Bi2Sb2SeSTe4, sheet by SCAN → ionization potential 5.27 eV
Co3PtSi4 [R3], Zn substituting for Co, 1 in 12 by DFT-PBE (remark: doubtful: it includes the strain energy of another functional's geometry) → substitution energy 2.39 eV
theta-CuGa2, copper-site nickel, 1 in 8 by PET-OMat-S (machine-learned potential) → substitution energy -0.75 eV
Li2F(11-20) surface [P-3m1], 7.2 Å film by DFT-PBEsol → density of states within about 0.2 eV of the Fermi level 0.197 states/eV per atom
ScZr2C3(001) surface [I4/mmm], 6.9 Å film by DFT-PBE → surface energy 1.64 J/m2
bronze-phase titanium(IV) oxide, oxygen-site nitrogen (site 3 of 4), 12.5% N by DFT (r2SCAN) → net spin moment of the cell 1 μB, largest spin moment on one atom 0.597 μB
MnVO4(100) surface [Pmn21], 7.2 Å film by DFT-PBE → density of states within about 0.2 eV of the Fermi level 0.198 states/eV per atom, spin polarisation near the Fermi level 93.70 %, largest spin moment on one atom 2.963 μB
CdHgZnTe3 [Imm2] by SevenNet-l3i5 (machine-learned potential) → bulk modulus 37 GPa